Calculated properties

Q: What does rev-vdW-DF2 give for neutral Sb_As (site 2 of 3) in ordered InAs0.875Sb0.125 (I-42m, #121) (32-atom supercell, elemental reference states) (remark: doubtful: it includes the strain energy of another functional's geometry)?
A: The energy of formation is 0.5 eV.

Task: estimate the optPBE-vdW result for neutral V_As (site 2 of 3) in InAl7P5As3 (Cm, #8) (32-atom supercell, elemental reference states) (remark: doubtful: it includes the strain energy of another functional's geometry).
Answer: energy of formation 2.9 eV

Task: estimate the PET-OMat-S (machine-learned potential) result for neutral V_In in Zr2AgIn (I4/mmm, #139) (32-atom supercell, elemental reference states).
Answer: energy of formation 2.4 eV

Q: What does vdW-DF2 give for neutral P_Ga (site 4 of 4) in Ga6N5P (R3, #146) (24-atom supercell, elemental reference states) (remark: doubtful: it includes the strain energy of another functional's geometry)?
A: The energy of formation is 3.5 eV.

Q: What does r²SCAN give for a neutral Pt-on-Zn antisite in Hf3PtCu2Zn3 (P31m) (27-atom cell, from the pure elements)?
A: The energy of formation is -1.1 eV.

Q: What does MACE-MPA-0 (machine-learned potential) give for neutral In_As (site 2 of 3) in InAl4As3Sb2 (Cm, #8) (30-atom supercell, elemental reference states)?
A: The energy of formation is 2.2 eV.

Task: estimate the PBEsol result for a neutral S vacancy (site 1 of 8) in a sheet of HfZr2TiS8 (36-atom cell, from the pure elements).
Answer: energy of formation 2.5 eV

Q: What does HSE06 give for neutral Y_Sc (site 2 of 2) in Y2Sc4InN7 (C2/m, #12) (42-atom supercell, elemental reference states) (remark: doubtful: it includes the strain energy of another functional's geometry)?
A: The energy of formation is 0.6 eV.

Q: What does optB88-vdW give for neutral Pd_Au in PdAuSnBi (P3m1, #156) (36-atom supercell, elemental reference states) (remark: doubtful: it includes the strain energy of another functional's geometry)?
A: The energy of formation is -0.5 eV.

Q: What does r2SCAN+rVV10 give for neutral V_P in MoCoP (Pnma, #62) (24-atom supercell, elemental reference states)?
A: The energy of formation is 3.6 eV.

Q: What does r²SCAN give for a neutral Sc-on-Hf antisite (next to 12 Al, 3 Hf and 1 Sc) in ScHf3Al8 (P3m1) (36-atom cell, from the pure elements)?
A: The energy of formation is 0.1 eV.

Task: estimate the PBEsol result for a neutral In vacancy in Ti2Pd2InGa (P-6m2) (36-atom cell, from the pure elements).
Answer: energy of formation 1.3 eV

Task: estimate the SevenNet-l3i5+D3(BJ) (machine-learned potential) result for neutral Ga_P in Ga3AlPAs3 (P3m1, #156) (32-atom supercell, elemental reference states).
Answer: energy of formation 1.6 eV

Q: What does r²SCAN give for neutral La_Au in LaAuO3 (P21/m, #11) (30-atom supercell, elemental reference states)?
A: The energy of formation is -6.7 eV.

Q: What does r²SCAN give for a neutral Al vacancy in CuAlF6 (R-3) (32-atom cell, from the pure elements)?
A: The energy of formation is 18.1 eV.

Q: What does HSE06 give for a neutral Cu vacancy (site 1 of 2) in Pt2Cu3 (C2/m) (30-atom cell, Pt-rich) (remark: doubtful: it includes the strain energy of another functional's geometry)?
A: The energy of formation is 1.2 eV.